DFT results

B1 Co1 Tc1 (Pnma)
functional: r²SCAN
remark: the magnetic order is undecided
magnetization M: 0.24 μB/atom

Bi1 Pd1 Ti2 (I4/mmm)
functional: r²SCAN
remark: the magnetic order is undecided
magnetization M: 0.54 μB/atom

Ca8 H4 O20 Ti7 (P1)
functional: r²SCAN+U
magnetization M: 0.00 μB/atom

Al3 W1 (C2/m)
functional: r²SCAN
magnetization M: 0.00 μB/atom

rhombohedral lanthanum ferrite (R-3c)
functional: r²SCAN+U
magnetization M: 0.00 μB/atom
experiment: LaFeO3 (orthorhombic perovskite, Pnma): saturation moment per atom = 0.0088 μB (single crystal, in a saturating field, weak ferromagnetic moment of canted antiferromagnet, bulk)

C3 Hf1 Ta2 (Immm)
functional: GGA-PBEsol
magnetization M: 0.00 μB/atom

Cl1 Gd1 Hf3 O23 Ti8 (P1)
functional: r²SCAN
remark: the magnetic order is undecided
magnetization M: 0.19 μB/atom

1T-hafnium disulfide (P-3m1)
functional: r²SCAN+rVV10
magnetization M: 0.00 μB/atom

KBiO3 (P-31c)
functional: HSE
magnetization M: 0.00 μB/atom

Ir15 Mo5 Os4 (P-3m1)
functional: r²SCAN
magnetization M: 0.00 μB/atom

SrGd7Sc8HO15 (Cm)
functional: r²SCAN
remark: the magnetic order is undecided
magnetization M: 0.22 μB/atom

Ga1 Nb1 O48 Si22 (P1)
functional: r²SCAN+rVV10
magnetization M: 0.00 μB/atom

Ir13 Y5 (P-6m2)
functional: r²SCAN
magnetization M: 0.00 μB/atom

Cd1 Cl3 In1 (Pnma)
functional: r²SCAN+rVV10
magnetization M: 0.00 μB/atom

Rh1 S2 Ta6 (I4/mmm)
functional: rev-vdW-DF2
magnetization M: 0.00 μB/atom

C2 La1 Th1 (R-3m)
functional: r²SCAN+rVV10
magnetization M: 0.00 μB/atom

γ-dicalcium silicate
functional: PBE0
magnetization M: 0.00 μB/atom

Mg31 S8 Si1 Te24 (Cmm2)
functional: HSEsol
magnetization M: 0.00 μB/atom

Ba4 Na1 O4 (I4/m)
functional: r²SCAN
remark: the magnetic order is undecided
magnetization M: 0.11 μB/atom

Be1 O4 Y2 (Pnma)
functional: r²SCAN
magnetization M: 0.00 μB/atom

Ca4 Sb2 Te3 Zn2 (P-3m1)
functional: r²SCAN+rVV10
magnetization M: 0.00 μB/atom

Ba16 Cu7 Hf1 O48 Te7 Th1 (P4/mmm)
functional: r²SCAN+U
magnetization M: 0.00 μB/atom

C3 Sr2 (I-43d)
functional: r²SCAN
magnetization M: 0.00 μB/atom

CuP2O6 (P2/c)
functional: HSE
magnetization M: 0.00 μB/atom